HSE06 hybrid DFT gives monoclinic CsRbThSnS4 (P2/m, No. 10) an average of the 6 shortest interatomic distances from the Sn site of 2.959 angstrom.
r²SCAN+rVV10 predicts that monoclinic ordered SnSe0.25Te1.75 (Cm, No. 8) has an average of the 6 shortest interatomic distances from the Sn site of 3.105 angstrom.
r2SCAN meta-GGA predicts that SnSi3O8 (C2/m) has an average of the 6 shortest interatomic distances from the Sn site of 2.009 angstrom.
DFT (PBEsol) predicts that monoclinic SnSeTe (C2/m, No. 12) has an average of the 6 shortest interatomic distances from the Sn site of 2.893 angstrom.
rVV10 predicts that Sn2TaSe4Te2 (C2/m) has an average of the 6 shortest interatomic distances from the Sn site of 2.928 angstrom.
r²SCAN+rVV10 gives SnSSe (P21/m) an average of the 6 shortest interatomic distances from the Sn site of 2.642 angstrom.
HSE06+D3 predicts that monoclinic SnTeS4 (C2/m, No. 12) has an average of the 6 shortest interatomic distances from the Sn site of 2.567 angstrom.